First-principles data

At the a mean-field microkinetic model on optB88-vdW//rev-vdW-DF2 (worse than guessing on published processes) level, thermal ALD of Rh on Rh(111) using CpRh(COD) and O3 (doses: 10 Pa for 2 s then 100 Pa for 10 s, with 5 s purges, cod: 1,5-cyclooctadiene) (remark: this model missed its lab check; the model has no sink for the precursor's carbon, so any that stays limits growth; self-limited growth) shows a net Rh growth per cycle (300 °C) of 1.8 atoms/nm² and a net Rh growth per cycle (400 °C) of 1.8 atoms/nm². According to a mean-field microkinetic model on r²SCAN+rVV10//rev-vdW-DF2 (worse than guessing on published processes), thermal ALD of RhSi on Si-terminated MnP-type RhSi(011) (axes b < a < c) from [RhCl(PF3)2]2, then Si3H8 (doses: 10 Pa for 2 s then 100 Pa for 10 s, with 5 s purges) (remark: this model missed its lab check; growth from the precursor alone may be false; some by-products' volatility is assumed; saturation is unsure, as dense layers rebuild the surface; self-limited growth; the amount may depend on the film's assumed reach) has a net Rh growth per cycle (400 °C) of 27 atoms/nm² and a net Si growth per cycle (400 °C) of 36 atoms/nm².